the study of a defect (r2SCAN, against HSE06's band edges) gives H_i in silver rhodium chloride Ag3RhCl6 (R3) a mid-gap defect formation energy in the most favourable chemical-potential limit of 1.29 eV.
r2SCAN+rVV10 predicts that the (100) surface of BeB2C2 (Pmmn) has an IP of 3.7 eV.